[r²SCAN] monoclinic Ti₄Co₂AgIn₄ in P2/m, -1.2% (001) biaxial strain (remark: doubtful: the average over energy may be far from the value at the Fermi level itself, and can even change the other way): average DOS within approximately ±0.4 eV of the Fermi level = 0.658 states/eV per atom
[BEEF-vdW] rhombohedral Te₃As₄ in R-3m, +1.5% [0001] uniaxial strain (remark: doubtful: the k-mesh, or the interpolation on it, may be too coarse): average DOS within approximately ±0.4 eV of the Fermi level = 0.201 states/eV per atom
[HSE] trigonal Nb₂WSi₃C₆ in P3m1, +1% [1-100] uniaxial strain: average DOS within approximately ±0.4 eV of the Fermi level = 0.202 states/eV per atom
[AM05] orthorhombic FePtO₄ in Imm2: average DOS within approximately ±0.4 eV of the Fermi level = 0.509 states/eV per atom, maximum atom-resolved spin moment = 1.349 μB
[DFT-LDA] triclinic NbSeTe in P1: average DOS within approximately ±0.4 eV of the Fermi level = 0.600 states/eV per atom
[rSCAN] MoReS2Te2 in Imm2, +1.6% biaxial strain in the (001) plane: average DOS within approximately ±0.4 eV of the Fermi level = 0.422 states/eV per atom
[r²SCAN] tetragonal UPd₂Sn₂ in I4/mmm: average DOS within approximately ±0.4 eV of the Fermi level = 0.851 states/eV per atom, maximum atom-resolved spin moment = 2.813 μB
[r2SCAN-L] VSn2TaTe7Se in Pm: average DOS within approximately ±0.4 eV of the Fermi level = 0.509 states/eV per atom
[optPBE-vdW] FeAl5Cd in Ama2: average DOS within approximately ±0.4 eV of the Fermi level = 0.354 states/eV per atom
[SOGGA] tetragonal Pd₉CuSn₂ in P4/mmm, +2% [110] uniaxial strain: average DOS within approximately ±0.4 eV of the Fermi level = 0.814 states/eV per atom
[DFT-LDA] trigonal ZrSn₃S₅Te₃ in P3m1: average DOS within approximately ±0.4 eV of the Fermi level = 0.268 states/eV per atom
[rMS-RPBEl] NbPt4Se8Te2 in P3m1, +0.8% biaxial strain in the (0001) plane: average DOS within approximately ±0.4 eV of the Fermi level = 0.328 states/eV per atom
[GGA-PBEsol] Mn3CoFe6Ni6 in I4mm, -1.5% uniaxial strain along [001]: average DOS within approximately ±0.4 eV of the Fermi level = 1.288 states/eV per atom, spin polarization around the Fermi energy = 7.74 %, maximum atom-resolved spin moment = 2.878 μB, total energy per atom referenced to zero strain = 1.681 meV per atom, σ (uniaxial, tension positive) = -2.881 GPa
[GGA-PBEsol] monoclinic Au₆Sn₅ in C2/c: average DOS within approximately ±0.4 eV of the Fermi level = 0.373 states/eV per atom
[r2SCAN+SOC] V11Mo in Immm, +1.5% uniaxial strain along [010], other dimensions held: average DOS within approximately ±0.4 eV of the Fermi level = 1.503 states/eV per atom
[r2SCAN+D3(BJ)] TiVNb2S8 in P-3m1: average DOS within approximately ±0.4 eV of the Fermi level = 0.476 states/eV per atom, spin polarization around the Fermi energy = 30.71 %, maximum atom-resolved spin moment = 1.208 μB